Calculated properties

r²SCAN+rVV10 run on a-SiO2 with an OH site density of 4.1 sites/nm², reaction O-H* + Ru(C6H6)(chd) → O-Ru(chd)(C6H6·H)* (Ru(C6H6)(chd) = (benzene)(1,3-cyclohexadiene)ruthenium), 1.45 nm² cell (remark: one patch of a glass that a learned potential made; the slab has a lower form) finished: Bader charge of the reacting O atom at the transition state = -1.46 e, Bader charge of the reacting H atom at the transition state = 0.44 e, Bader charge of the reacting Ru atom at the transition state = 0.74 e, Bader charge of the reacting C atom at the transition state = -0.15 e